{"formula": "amorphous InGaZnO4", "case": "In atom (neighbours O at 2.04, 2.14, 2.17 and 2.51 Å; H at 1.72 Å; nearest metal Zn at 3.09 Å; 1.72 Å from the defect) at an O vacancy holding one H (charge -1; as H on metal; the missing O was bonded to 2 In and 1 Zn; nearest metals In at 1.9 Å, Zn at 2.2 Å, In at 2.2 Å, Ga at 3.3 Å and Ga at 3.6 Å)", "xc": "HSE06 ΔSCF on r2SCAN geometries", "remark": "not checked against measurements; a learned potential made the glass; it may ionize in a larger cell; metals trap two of the electrons, and in HSE06 such forms are almost never as stable as charge +1; includes a lasting rearrangement of the glass; without the cell's charged background, about 0.2 eV higher per unit of positive charge", "EB(In 3d) − ⟨EB(In 3d, defect-free film)⟩ [eV]": -0.39}
{"formula": "In-Ga-Zn oxide (amorphous, 4:2:3 metal atomic ratio)", "case": "In atom (neighbours O at 2.09, 2.12, 2.12, 2.17, 2.18 and 2.29 Å; nearest metal In at 2.92 Å), defect-free, quenched sample 5", "xc": "HSE06 ΔSCF on r2SCAN geometries", "remark": "not checked against measurements; a learned potential made the glass", "EB(In 3d) − ⟨EB(In 3d, defect-free film)⟩ [eV]": -0.10}